With EV93, we obtain for In4BP5 (I-4m2) a hole conductivity effective mass (directional harmonic mean) of 0.207 mₑ. Calculations on TlInCl4Br2 (P1) with SCAN+rVV10 (remark: doubtful) yield a hole conductivity effective mass (directional harmonic mean) of 2.754 mₑ. Calculations on Tl2SnMg2Te4 (C2/m) with GGA-PBEsol yield a hole conductivity effective mass (directional harmonic mean) of 0.259 mₑ, a Hill-averaged shear modulus GH of 12.31 GPa, a VRH Young's modulus of 31.65 GPa, a Voigt-Reuss-Hill Poisson ratio ν_VRH of 0.286 and a longitudinal sound velocity vl (polycrystalline) of 2.556 km s⁻¹. Calculations on Cs2MgICl3 (Immm) with EV93 yield a hole conductivity effective mass (directional harmonic mean) of 1.484 mₑ. Calculations on GaAlAsSb (R3m) with MGGAC yield a hole conductivity effective mass (directional harmonic mean) of 0.226 mₑ. Calculations on Cd2GeSe4 (I-42m) with r2SCAN+D3(BJ)-ATM yield a hole conductivity effective mass (directional harmonic mean) of 0.761 mₑ. Calculations on Si3GeS6Se2 (P1) with rVV10 (remark: doubtful: it relaxed to a cell whose proportions differ from the given one's by over 8%) yield a hole conductivity effective mass (directional harmonic mean) of 1.562 mₑ, a Hill-averaged shear modulus GH of 7.43 GPa, a VRH Young's modulus of 19.58 GPa, a highest Gamma-point phonon wavenumber of the calculated cell of 556.7 1/cm, a mixing enthalpy with respect to Cm Si2S3Se and Cm Ge2S3Se of 2.694 meV per atom and a Voigt-Reuss-Hill Poisson ratio ν_VRH of 0.317. With DFT-LDA, we obtain for CaMg3O2S2 (C2) a hole conductivity effective mass (directional harmonic mean) of 2.012 mₑ. Calculations on Rb3KSe2 (P-4m2) with TASK (remark: doubtful) yield a hole conductivity effective mass (directional harmonic mean) of 3.295 mₑ. Calculations on RbNaCdTe2 (I-4m2) with WC yield a hole conductivity effective mass (directional harmonic mean) of 0.289 mₑ. Calculations on Cs2KZrOCl5 (I4mm) with r2SCAN+rVV10 (remark: doubtful) yield a hole conductivity effective mass (directional harmonic mean) of 2.108 mₑ. With rVV10, we obtain for TiPt2S6 (C2/m) a hole conductivity effective mass (directional harmonic mean) of 1.060 mₑ. With TASK, we obtain for InGa3Al2P6 (Pmm2) a hole conductivity effective mass (directional harmonic mean) of 0.387 mₑ. Calculations on CsAlS2 (C2/c) with r²SCAN yield a hole conductivity effective mass (directional harmonic mean) of 1.925 mₑ and a highest Gamma-point phonon wavenumber of the calculated cell of 525.6 1/cm. Calculations on CaPbCdO2Br2 (Cm) with GGA-PBEsol (remark: doubtful) yield a hole conductivity effective mass (directional harmonic mean) of 0.847 mₑ. Calculations on Ca2ZnO3 (Immm) with GGA-PBEsol (remark: doubtful: two programs disagree under PBEsol) yield a hole conductivity effective mass (directional harmonic mean) of 1.343 mₑ. With rMS-RPBEl, we obtain for LiCa2PO (P4/mmm) a hole conductivity effective mass (directional harmonic mean) of 0.262 mₑ. Calculations on ordered Mg0.8Zn0.2O (Immm) with GGA-PBEsol yield a hole conductivity effective mass (directional harmonic mean) of 2.123 mₑ, a Hill-averaged shear modulus GH of 112.2 GPa, a VRH Young's modulus of 274.6 GPa, a Voigt-Reuss-Hill Poisson ratio ν_VRH of 0.224 and a longitudinal sound velocity vl (polycrystalline) of 8.588 km s⁻¹. Calculations on In2ZrF6 (C2/m) with r2SCAN+SOC yield a hole conductivity effective mass (directional harmonic mean) of 0.950 mₑ. With GGA-PBEsol, we obtain for Be2HgZnS4 (P3m1) a hole conductivity effective mass (directional harmonic mean) of 0.525 mₑ, a Hill-averaged shear modulus GH of 34.70 GPa, a VRH Young's modulus of 90.61 GPa, an elastic stiffness c11 of 114.8 GPa and an elastic stiffness c12 of 49.69 GPa. With r²SCAN, we obtain for PGaSO6 (P312) a hole conductivity effective mass (directional harmonic mean) of 0.469 mₑ. Calculations on KInRuH6 (P312) with mTASK (remark: doubtful) yield a hole conductivity effective mass (directional harmonic mean) of 2.929 mₑ. Calculations on NaLi5Cl3Br3 (P1) with GGA-PBEsol (remark: doubtful) yield a hole conductivity effective mass (directional harmonic mean) of 1.768 mₑ. With GGA-PBEsol, we obtain for ordered Sn0.75Ge0.25S2 (P1) a hole conductivity effective mass (directional harmonic mean) of 0.739 mₑ, a Hill-averaged shear modulus GH of 8.54 GPa, a VRH Young's modulus of 21.12 GPa, a highest Gamma-point phonon wavenumber of the calculated cell of 393.1 1/cm, a mixing enthalpy with respect to P21 SnS2 and P21 GeS2 of -7.456 meV per atom and a Voigt-Reuss-Hill Poisson ratio ν_VRH of 0.236.